HSE06 predicts that MgCu₂SnS₄ in No. 111 has a median energy of the optical transitions of 5.892 eV.
r2SCAN+D3(BJ) predicts that HfSnS₄ in No. 12 has a median energy of the optical transitions of 5.444 eV.
r2SCAN+rVV10 gives Ge4SeSTe2 in Pm (2 + 2 superlattice) a median energy of the optical transitions of 2.675 eV.
GW (G0W0 from r2SCAN) predicts that CuBSeS in No. 81 (superlattice, 2/2 stacking) has a median energy of the optical transitions of 5.955 eV.
HSE06 gives Ge₂SeTe in No. 6 a median energy of the optical transitions of 3.027 eV.
r2SCAN gives tetragonal scheelite BVO a median energy of the optical transitions of 5.908 eV.
r2SCAN+D3(BJ) predicts that Al2SeSBr2 in Pm has a median energy of the optical transitions of 7.719 eV.
B3PW91 gives Ag2SiTeSe2 in Cmc21 a median energy of the optical transitions of 5.423 eV.
CAM-B3LYP gives Al₂SeSCl₂ in No. 6 a median energy of the optical transitions of 11.85 eV.
PBEsol gives Y₂TaNbO₈ in No. 13 (superlattice, 2/2 stacking) a median energy of the optical transitions of 8.161 eV.
PBEsol predicts that SrSiO3 in Pm-3m has a median energy of the optical transitions of 11.40 eV.
r2SCAN0 predicts that HfZrSSe₃ in No. 6 has a median energy of the optical transitions of 5.826 eV.
HSE06 predicts that TiSnO₄ in No. 29 (superlattice, 2/2 stacking) has a median energy of the optical transitions of 8.478 eV.
r2SCAN predicts that SnGeSe₄ in No. 17 (superlattice, 4/4 stacking) has a median energy of the optical transitions of 4.960 eV.
DSH predicts that Ga2VPO8 in P-4 (1 + 1 superlattice) has a median energy of the optical transitions of 14.10 eV.
PBEsol predicts that SbNbO4 in Cmc21 has a median energy of the optical transitions of 5.602 eV.
HSE06 gives MgSnO3 in Cmcm a median energy of the optical transitions of 11.09 eV.
HSE06 gives BaHgO₂ in No. 166 a median energy of the optical transitions of 8.083 eV.
r2SCAN predicts that Cs2LaScCd2S6 in Amm2 (2 + 2 superlattice) has a median energy of the optical transitions of 6.106 eV.
HSE06 predicts that K2ScInO4 in P-3m1 (1 + 1 superlattice) has a median energy of the optical transitions of 10.45 eV.
rev-vdW-DF2 gives montroydite (mercury(II) oxide) in No. 62 a median energy of the optical transitions of 4.935 eV.
PBEsol predicts that KNN in No. 99 (superlattice, 1/1 stacking) has a median energy of the optical transitions of 5.310 eV.
HSE06 predicts that Rb2Sn2AsBi in P3m1 has a median energy of the optical transitions of 3.211 eV.
LAK gives Ag2SiSSe2 in Cmc21 a median energy of the optical transitions of 5.619 eV.
evGW0@r2SCAN predicts that cubic LaAlO3 in Pm-3m has a median energy of the optical transitions of 10.93 eV.
rev-vdW-DF2 predicts that molybdenum dioxide in No. 160 has a median energy of the optical transitions of 4.009 eV.
PBEsol+D3(BJ) predicts that Cu₂GeSSe₂ in No. 36 has a median energy of the optical transitions of 2.221 eV.